With r²SCAN, we obtain for a Zn atom (bonded to 4 O at 1.85 to 2.03 Å) in reduced-density amorphous InGaZnO4 (ρ = 4.75 g cm⁻³) (defect-free, quenched sample 7) (remark: such values missed their lab check; a learned potential made the glass) a quadrupole coupling C_Q of ⁶⁷Zn of -28.5 MHz and a field-gradient asymmetry η of 0.58.